α-HfNI / evGW0 / computed band gap: 3.3 eV
BiSrAsO6 (space group P312, no. 149) / r2SCAN / computed band gap: 2.2 eV
Cs2S2O6 (space group P63mc) / HSE06 / computed band gap: 7.0 eV
Ru2CaSi2 (space group I4/mmm, no. 139) / r2SCAN / computed band gap: 0.0 eV
AlCa3N3 (space group Pnma, no. 62) / HSE06 / computed band gap: 3.2 eV
PdLi2Cl6 (space group C2/m, no. 12) / HSE06 / computed band gap: 2.0 eV
PtCaBa (space group I4/mmm, no. 139) / PBE / computed band gap: 0.0 eV
KCdP (space group P4/nmm) / HSE06 / computed band gap: 1.3 eV
Rb4TiO4 (space group P-421c) / r2SCAN / computed band gap: 3.8 eV
PdHfSrLi (space group P4/nmm, no. 129) / r2SCAN / computed band gap: 0.0 eV
CuBi2KTe4 (space group P2/m, no. 10) / r2SCAN+rVV10 / computed band gap: 0.9 eV
Au2BeI4 (space group I41/a, no. 88) / an optimally tuned hybrid with spin-orbit coupling / computed band gap: 3.7 eV